Computed values

Task: estimate the DFT-r2SCAN result for face-centered cubic Pt.
Answer: bulk modulus K 264 GPa
In the lab, it shows a bulk modulus of 278.3 GPa (300 K).

Task: estimate the DFT-PBEsol result for Ba2FeO6Ta in Fm-3m.
Answer: highest spin magnetic moment among all atomic sites 3.984 Bohr magnetons

Q: What does PBE0@PBE give for N2OSi2 in Cmc21 (-2% uniaxial deformation along [100])?
A: The calculated Eg is 7.52 eV.

Task: estimate the PBE+D3(BJ) result for WMo3S5Se3 in Pm (+2.25% shear strain between [010] and [001]).
Answer: min. optical phonon freq. at Γ (imag. as negative) 30.00 cm⁻¹

Task: estimate the DFT-PBE result for HgTe2Zn in R3m (+1.2% biaxial strain parallel to (0001)) (remark: doubtful: the gap is so narrow that the bands may be crossed or inverted).
Answer: calculated smallest valence-to-conduction band gap at the same k-point 0.037 eV

Q: What does DFT-PBE give for a 2D form of C (uniaxially strained in-plane by +2%, normal to a shortest lattice vector)?
A: The min. optical phonon freq. at Γ (imag. as negative) is 870.7 cm⁻¹.

Task: estimate the SevenNet-l3i5 (machine-learned potential) result for Ca2CdSe4Zn in P4/mmm.
Answer: bulk modulus K 54 GPa

Task: estimate the DFT-PBE result for CoIn9KNi in P-6m2 (-2.4% biaxial strain parallel to (10-10)).
Answer: calculated Eg 0.00 eV

Task: estimate the PET-OMat-S (machine-learned potential) result for MgW in Cmmm.
Answer: min. optical phonon freq. at Γ (imag. as negative) 107.5 cm⁻¹

Q: What does PBE0@PBE give for AlAsO4 in P3121?
A: The calculated Eg is 6.78 eV.

Q: What does WC give for PbGe in F-43m?
A: The density of states within about 0.2 eV of the Fermi energy is 0.202 states/eV per atom and the average electron speed at the Fermi level is 8.138 10⁵ m/s.

Q: What does DFT-r2SCAN give for TiTaC2 in C2/m (+1.5% uniaxial strain along [001])?
A: The volume per atom is 10.8 Å³ per atom.

Q: What does DFT (LDA) give for TiHf2NbSe8 in Cmm2 (remark: doubtful: it includes the strain energy of another functional's geometry)?
A: The enthalpy of formation is -0.98 eV/atom.

Q: What does DFT-r2SCAN give for InGa5N6 in Cm (+3% uniaxial strain along [001], other dimensions held)?
A: The harmonic mean of the directional hole effective masses is 0.417 m_e, the E(ε) − E(0) is 11.49 meV per atom and the σ (uniaxial, tension positive) is 10.21 GPa.

Task: estimate the DFT-r2SCAN result for AsAu5 in R32.
Answer: electronic DOS g(EF) 0.288 states/eV per atom

Task: estimate the PBEsol+D3(BJ) result for Ga2AlSb3 in P3m1.
Answer: calculated smallest valence-to-conduction band gap at the same k-point 0.482 eV

Task: estimate the DFT-PBE result for Ba2O6PbZr in P4/mmm (keeping the Ba2ZrTiO6 lattice) (remark: doubtful).
Answer: harmonic mean of the directional hole effective masses 0.567 m_e

Task: estimate the DFT-PBEsol result for O8Si3Sn in C2 (-1.5% uniaxial deformation along [010]).
Answer: maximum first-shell bond length around oxygen 1.636 Å and average transverse strain 0.008 %

Task: estimate the MACE-MPA-0 (machine-learned potential) result for CN8Si5 in R-3m.
Answer: min. optical phonon freq. at Γ (imag. as negative) -700.5 cm⁻¹

Task: estimate the CHGNet 0.3.0 (machine-learned potential) result for La3N3O4Ti2 in I-4m2 (-1.5% biaxial strain parallel to (001)).
Answer: volume per atom 13.3 Å³ per atom

Q: What does DFT-PBEsol give for Heusler Co2MnSi?
A: The unit-cell parameter a is 5.560 Å, the calculated density is 7.764 g cm⁻³, the mean nearest-neighbour distance is 2.407 Å, the minimum first-shell distance around Si is 2.407 Å and the maximum first-shell bond length around silicon is 2.407 Å.
When it is measured, a = 5.654 Å.

Q: What does PET-OMAD-S+D3(BJ) (machine-learned potential) give for In2SSe in R3m (+1.5% biaxial strain parallel to (0001), zero out-of-plane strain) (remark: without LO-TO splitting)?
A: The top zone-centre optical mode is 259 cm⁻¹.

Q: What does HSE06@PBE give for O8Si2TaY in I-4m2 (+2% strain along [100], no Poisson relaxation)?
A: The calculated smallest valence-to-conduction band gap at the same k-point is 5.417 eV.

Task: estimate the DFT-PBE result for Pd2CdAl3 in Fmm2 (remark: doubtful: it includes the strain energy of another functional's geometry).
Answer: enthalpy of formation -0.40 eV/atom